a bilayer of GaSe-type Ga2SSe (S-Ga-Ga-Se from the bottom) on GaSe with its upper layer shifted 7/12 of the cell's long diagonal from AbbA AccA stacking (sites lettered from the bottom, anions in capitals, strained to a common lattice, AbbA BaaB is at 1/3) was studied in r2SCAN+rVV10 (remark: not checked against measurements), where its E − E(AbbA BaaB) equals 9.39 meV per unit cell, its vdW gap d_vdW (atomic plane to atomic plane) equals 3.292 Å and its electrostatic potential step Δφ across the slab (vacuum above minus below) equals 213.5 mV.